First-principles data

| Compound | Space group | Theory | Remark | Highest phonon wavenumber at q = 0 (without LO–TO splitting) [cm^-1] |
|---|---|---|---|---|
| tetragonal Gd-Ti-Mn compound GdTi2Mn3 | P4/mmm, tetragonal | r²SCAN | not the ground state; doubtful; without LO-TO splitting | 223 |